Computed values

* tetragonal LaRhAgGa₂ (100) (No. 129), 6.5 Å film: r²SCAN+D3(BJ)-ATM+SOC density of states within about 0.2 eV of the Fermi level 0.537 states/eV per atom
* orthorhombic Ti₃C (010) (No. 71), 12.5 Å film: BLYP density of states within about 0.2 eV of the Fermi level 0.905 states/eV per atom